Computed values

* Y2CuZnBi2O2 (P-4m2): r2SCAN formation energy -1.75 eV per atom
* Sr2ScAgF8 (I4/mmm): r2SCAN density 4.610 g/cm³, mean distance to the nearest neighbour 2.259 Å, lattice constant a 5.662 Å, lattice constant c 10.79 Å, mean distance from the Sc site to its 8 nearest neighbours 2.178 Å
* rhombohedral GeSbSe3 (R-3, #148): r2SCAN+rVV10 calculated band gap 0.33 eV
* orthorhombic CaLuGaSi (Amm2, #38), constrained to the CaLaGaSi lattice: SCAN (remark: doubtful) mean Fermi velocity 3.055 10⁵ m/s
* tetragonal SnGe3S8 (P-4, #81): LDA (remark: doubtful: it includes the strain energy of another functional's geometry) formation energy -0.40 eV per atom
* RbSrIrH6 (F-43m): PBEsol Poisson's ratio (Hill average) 0.308, longitudinal speed of sound in a polycrystal 3.311 km/s, transverse speed of sound in a polycrystal 1.743 km/s, elastic Debye temperature 244.1 K
* In3NO3 (R-3m): r2SCAN+rVV10 volume 13.6 Å³ per atom
* cubic MgO2, +3% strain along [001], no Poisson relaxation: r2SCAN lowest optical phonon at the zone centre (negative if imaginary) 220.6 cm⁻¹
* TaCo2Ga (I4/mmm): PBEsol+DMFT calculated band gap 0.00 eV
* anatase (TiO2), (001) in-plane biaxial strain of +0.8%: LDA energy relative to the unstrained cell 1.332 meV/atom, mean in-plane stress, positive in tension 2.466 GPa
* orthorhombic SnPbSi (Imm2, #44): HSE12s density of states within about 0.2 eV of the Fermi level 0.101 states/eV per atom
* Si7Ge9 (P3m1), +1.6% uniaxial strain along [0001]: GW (G0W0@r2SCAN) calculated smallest direct gap 1.157 eV
* NbTaCr (Imma): r2SCAN+rVV10 density of states within about 0.2 eV of the Fermi level 0.488 states/eV per atom
* L21 NbRu2Al, ε_[001] = +0.8%, uniaxial: HSE06 (remark: doubtful) calculated band gap 0.26 eV
* hexagonal Nb4InB2P (P-6m2, #187): r2SCAN+D3(BJ)+SOC density of states within about 0.2 eV of the Fermi level 0.217 states/eV per atom
* MgCdHgS3 (P-4m2): PBEsol lowest optical phonon at the zone centre (negative if imaginary) 24.52 cm⁻¹